DFT results

## AuCoSb2 (P-3m1)
r2SCAN results
magnitude of e²qQ/h at the Au site: 249 MHz
highest nuclear quadrupole resonance frequency of gold: 124 MHz

## IrHfBiO6 (P-31c)
r2SCAN results
magnitude of e²qQ/h at the Hf site: 933 MHz
highest nuclear quadrupole resonance frequency of hafnium: 200 MHz
principal EFG component Vzz at the Ir site: 8.40 ×10²¹ V/m²
asymmetry parameter η of the Ir EFG tensor: 0.00
magnitude of e²qQ/h at the Ir site: 166 MHz
highest nuclear quadrupole resonance frequency of iridium: 82.9 MHz

## IrMgGe (P-62m)
r2SCAN results
magnitude of e²qQ/h at the Ir site: 409 MHz
highest nuclear quadrupole resonance frequency of iridium: 204 MHz

## IrCaO3 (Pnma)
r2SCAN results
magnitude of e²qQ/h at the Ir site: 239 MHz
highest nuclear quadrupole resonance frequency of iridium: 126 MHz

## Ga4AuPt3Ca2 (P-4m2)
r2SCAN results
magnitude of e²qQ/h at the Au site: 220 MHz
highest nuclear quadrupole resonance frequency of gold: 110 MHz

## Al2La4S (C2/m)
r2SCAN results
magnitude of e²qQ/h at the S site: 0.779 MHz
highest nuclear quadrupole resonance frequency of sulfur: 0.392 MHz

## Sr2Ir2Al (Immm)
r2SCAN results
magnitude of e²qQ/h at the Ir site: 611 MHz
highest nuclear quadrupole resonance frequency of iridium: 309 MHz

## PuNI (P4/nmm)
r2SCAN+rVV10 results
magnitude of e²qQ/h at the I site: 19.9 MHz
highest nuclear quadrupole resonance frequency of iodine: 5.94 MHz